DFT results

LDA predicts that the (100) facet of ordered PdSn0.5Ge0.5 in #31 (d_slab = 5.3 Å) has a work function of 4.63 eV. PBEsol gives Ti3AlO6 in #146 a lattice constant a of 4.991 Å and a lattice constant c of 13.66 Å. PBE predicts that the (10-10) surface of TaN in P-62m (7.5 Å film) has a surface energy of 2.67 J/m². PBE gives a Ga atom occupying a Zn lattice site (GaZn) in orthorhombic zinc monoarsenide (12.5% Ga substitution) a lattice constant a of 5.762 Å, a lattice constant b of 7.407 Å, a lattice constant c of 7.701 Å, a mean distance from the doped site to its 5 nearest neighbours of 2.682 Å and a change in volume per atom of 1.972 %. PBEsol predicts that a two-dimensional crystal of VSnSe2S2 has a spin polarisation near the Fermi level of 33.54 % and a largest spin moment on one atom of 0.567 μB. LDA gives a neutral N interstitial (N(i)) in Ga2InN3 in #156 (24-atom supercell, referenced to the pure elements) (remark: doubtful: it includes the strain energy of another functional's geometry) a defect formation energy of 3.38 eV. PBEsol predicts that a neutral Ta vacancy in TaNbAsP in Imm2 (36-atom cell) has a density of states within about 0.4 eV of the Fermi level of 0.405 states/eV per atom. PBEsol predicts that the (001) facet of rocksalt zirconium mononitride in #225 (d_slab = 4.6 Å) has a mean distance to the nearest neighbour of 2.220 Å, a distance between the film's outermost nuclei of 2.322 Å and a shortest distance between two atoms of 2.220 Å. r²SCAN gives the (110) facet of Ti2CuAl in #47 (d_slab = 4.6 Å) a density of states within about 0.2 eV of the Fermi level of 1.153 states/eV per atom. HSE06 gives the (10-10) surface of CrF3 in R-3c (7.1 Å film) an ionization potential of 8.45 eV. PBE gives ZrTi2N3 in #139 an energy of formation of -1.69 eV per atom. LDA gives the (100) surface of Al3P2As in Pmn21 (3.9 Å film) an ionization potential of 6.06 eV. PBE gives the (100) facet of hafnia in #29 (d_slab = 7.9 Å) an ionization potential of 7.05 eV. r²SCAN predicts that the (110) surface of half-Heusler MgNiBi in F-43m (11.1 Å film) has a density of states within about 0.2 eV of the Fermi level of 0.481 states/eV per atom. SCAN gives Co substituting for Li (site 1 of 3) in Li4H3O3Br in P21/m (12.5% Co) a net spin moment of the cell of 2 μB and a largest spin moment on one atom of 1.718 μB. vdW-DF2 gives the (110) facet of L10 NiFe (d_slab = 5.3 Å) a work function of 4.36 eV.